Calculated properties

CsLiTeBr4Cl2 in C2, monoclinic / SevenNet-l3i5+D3(BJ) (machine-learned potential) / energy of formation -1.25 eV/atom